First-principles data

With PBEsol, we obtain for ordered TaW0.5Mo0.5 in F-43m a bulk modulus K of 256 GPa. Calculations on Sr2InSbO6 in C2/m with MACE-MPA-0 (machine-learned potential) yield a bulk modulus K of 131 GPa. With PET-OMat-S (machine-learned potential), we obtain for Ga2AlPSb2 in Imm2 a bulk modulus K of 54 GPa. With PBEsol, we obtain for CuZnAlSe3 in Cm a bulk modulus K of 70 GPa. With PBEsol, we obtain for Ba3PbTa2O9 in P-3m1 a bulk modulus K of 103 GPa. Calculations on YPt2Ga3 in P6/mmm with PBEsol yield a bulk modulus K of 142 GPa. With PET-OMat-S (machine-learned potential), we obtain for ZrSn3S7Se in R3m a bulk modulus K of 34 GPa. With MACE-MPA-0 (machine-learned potential), we obtain for Mo6RuNi in Pm-3 a bulk modulus K of 268 GPa.